Computed values

Compound; Space group; Case; Theory; Result
2H-PbI2; P-3m1; sheet, 1 layer; PBE+D3(BJ); ionization energy 6.3 eV
orthorhombic AlSc2N3 (001) surface; Immm, No. 71; 18.5-Å-thick slab; GGA-PBE; electron affinity 2.7 eV